We ran r2SCAN+rVV10 on K$_{4}$CrP$_{2}$Br$_{2}$ in P2/m, No. 10 and found that its energy of formation is -1.09 eV per atom. We ran HSE06 on KPdCrF6 in F-43m and found that its energy of formation is -2.49 eV per atom. When Sm$_{2}$CuIn$_{3}$ in Pmm2, No. 25 is calculated with r2SCAN, the energy of formation is -0.53 eV per atom. When HfTa$_{3}$Ge$_{2}$ in P4mm, No. 99 is calculated with PBE, the energy of formation is -0.38 eV per atom. When LaNiAl$_{2}$ in Cmmm, No. 65 is calculated with r2SCAN, the energy of formation is -0.54 eV per atom. When La3Pt2Sn3 in P-6 is calculated with r2SCAN, the energy of formation is -1.01 eV per atom. We ran r2SCAN+rVV10 on MnCu4Te2 in R-3m and found that its energy of formation is -0.04 eV per atom. When Li$_{5}$FeN$_{2}$ in P6/mmm, No. 191 is calculated with r2SCAN, the energy of formation is -0.41 eV per atom. We ran r2SCAN on LiMgAuSn in F$\bar{4}$3m, No. 216 and found that its energy of formation is -0.42 eV per atom. When Sr$_{2}$Rh$_{3}$Ag in R$\bar{3}$m, No. 166 is calculated with PBEsol, the energy of formation is -0.20 eV per atom. When BiSiTe$_{3}$ in R$\bar{3}$, No. 148 is calculated with r2SCAN+D4, the energy of formation is -0.23 eV per atom. When GdMoB$_{3}$ in P2$_{1}$/m, No. 11 is calculated with PBE, the energy of formation is -0.58 eV per atom.